[r2SCAN+rVV10] free-standing (011) slab of polar orthorhombic (Pca21) HfO2 with 8 cation layers, polar axis [001], H2O-covered surfaces (3 H2O/37 Å² each) (remark: not checked against measurements; includes the effect of the field from its faces' net charge): half the slab's total excess 2D stress along the 5.22 Å lattice vector (tensile positive) = -1.61 N/m, half the slab's total excess 2D stress perpendicular to the 5.22 Å lattice vector (tensile positive) = -1.96 N/m, per-face excess shear stress magnitude along the 5.22 Å cell vector = 0.11 N/m